Calculated properties

DD-RSH-CAM run on Sc2Si2O7 in P21/c finished: calculated minimum direct energy gap less the fundamental gap with the dielectric-dependent range-separated hybrid DD-RSH-CAM = 0.04 eV